When the (110) surface plane of stannite Cu₂CdSnTe₄ (top layer CdSnTe₂, then Cu₂Te₂, from the bulk band edges) is calculated with r2SCAN+rVV10, the electron affinity is 4.90 eV.
We ran HSE06 on the (132) surface plane of MgHg₂Se₃ (space group Imm2) (top layer MgHg₂Se₃, then MgHg₂Se₃, from the bulk band edges) and found that its electron affinity is 5.08 eV.
When the (010) surface plane of Li₂MgBr₄ (space group Cmmm) (top layer a half layer of MgBr₂, then Br, from the bulk band edges) is calculated with r²SCAN, the electron affinity is 1.87 eV.
When the (101) surface plane of NdZnAsO (space group P4/nmm) (top layer As, then ZnO, from the bulk band edges) is calculated with r²SCAN (remark: 4f levels left out), the electron affinity is 3.58 eV.
When the (101) surface plane of Rb₂Pt(CN)₄ (space group Imma) (top layer N, then C, from the bulk band edges) is calculated with HSE06, the electron affinity is 3.39 eV.
When the (011) surface of farringtonite Mg3(PO4)2 (space group P21/c) (ending in O over Mg, O, P and O, from the bulk band edges) is calculated with HSE06, the electron affinity is 2.02 eV.
We ran HSE06 on the (101̄1) surface plane of NaTmS₂ (space group R3̄m) (top layer a half layer of Na, then S, from the bulk band edges) (remark: 4f levels left out) and found that its electron affinity is 2.45 eV.
We ran HSE06 on the (001) surface plane of orthorhombic NaBF₄ (top layer F, then NaBF₂, from the bulk band edges) and found that its electron affinity is 0.54 eV.